First-principles data

YSc4S6 (Cmcm) | r2SCAN | ε′(633 nm): -1.1 | absorptive part ε2 of the complex permittivity for 633 nm light: 2.7
VS3 (P21/m, No. 11) | r2SCAN+rVV10 | valence-band density-of-states effective mass: 2.2 m_e | effective valence band density of states (300 K): 8e+19 cm⁻³ | energy separation to the next valence band of the same spin: 0.28 eV